Computed values

Calculations on Cu4S5 in I-42m with r2SCAN+rVV10 yield a plasma frequency along a of 2.03 eV, a plasma frequency along b of 2.03 eV, a plasma frequency along c of 2.37 eV and a highest plasma frequency of any direction of 2.37 eV.

With phonons alone in PBEsol, at 300 K, we obtain for ZrScN$_{2}$ in #166 a mean free path of electrons at 300 K of 9.2 nm.